First-principles data

Compound	Case	Method	Remark	log10 of the reactive sticking coefficient at 300 °C, neglecting site blocking by the layer
the reaction NH3* → NH2* + H* on Ru(0001) precovered with 11.8 O per nm²	1.02 nm² cell	harmonic transition-state theory on RPBE//rev-vdW-DF2	any barrier to entering the layer is left out	-10.2
SiH4* → SiH3* + H* on Mo(110) precovered with 3.6 Br/nm²	simulation cell of 1.12 nm² in the surface plane	harmonic transition-state theory on optB88-vdW//rev-vdW-DF2	the same calculation in rev-vdW-DF2 missed its lab check on clean surfaces' barriers	0.0